an isolated Sn adatom on Rh(111) was studied in r2SCAN+rVV10 (remark: this method missed its lab check on metal adatoms; the slab's magnetism may be an artefact), where its atomic adsorption energy with respect to the isolated atom (negative means binding) equals -4.923 eV.
Within r2SCAN+rVV10, an isolated Cr adatom on Cl-covered Si(111) (Cl bound 1:1 to the top-layer Si atoms) (remark: this method missed its lab check on metal adatoms; the adatom is metastable, as it's lower once it enters or rearranges the surface) is found to have an atomic adsorption energy with respect to the isolated atom (negative means binding) of -1.751 eV.